Simulation summary

Crystal	Symmetry	Case	Functional	Remark	Result
monoclinic hafnia	No. 14	Li–Sr defect pair (Li_i–Sr_Hf), 0 charge state, S = 1/2, symmetry close to C1	PBEsol on HSE06 geometries	this charge is never the stable one	N↑ − N↓ summed over all Hf atoms -0.02 electrons; N↑ − N↓ summed over all Li atoms 0.00 electrons; N↑ − N↓ summed over all O atoms 1.01 electrons; N↑ − N↓ summed over all Sr atoms 0.01 electrons
ordered Hf0.5Zr0.5O2	No. 7	La–La defect pair (La_Zr–La_Hf), spin-1/2 center of approximate C1 symmetry in the -1 charge state, polar o-phase, Hf and Zr ordered on alternate (001) planes	r²SCAN on HSE06 geometries	this charge is never the stable one; the defect's images may have set the spin's place	N↑ − N↓ summed over all Hf atoms -0.02 electrons; N↑ − N↓ summed over all La atoms 0.01 electrons; N↑ − N↓ summed over all O atoms 1.03 electrons; N↑ − N↓ summed over all Zr atoms -0.01 electrons